We ran r2SCAN meta-GGA on an O atom (bonded to 1 In and 3 Zn; 3.35 Å from the defect) at interstitial H (charge -1; as H on metal; nearest metals In at 1.9 Å, In at 1.9 Å, Zn at 2.9 Å, Ga at 3.1 Å and Zn at 3.7 Å) in amorphous InGaZnO4 (cooled at 270 K/ps) (remark: such values missed their lab check; a learned potential made the glass; usually not the lowest form at this charge) and found that its oxygen-17 quadrupolar coupling C_Q is 2.40 MHz and its asymmetry parameter η of the electric field gradient tensor is 0.75.